bare W(110), (cyclopentadienyl)trimethoxohafnium adsorbed on a full inhibitor layer of bis(dimethylamino)dimethylsilane (bound by SiMe2(NMe2)2 → SiC4H12N* + C2H6N*; 1.3 per nm²), 1.48 nm² cell by r2SCAN+rVV10 → shortest distance from the molecule's Hf to an inhibitor's H 3.32 Å, height of the precursor's Hf above the undisturbed layer's top heavy atom 2.8 Å, net Bader charge of the adsorbed molecule -0.02 e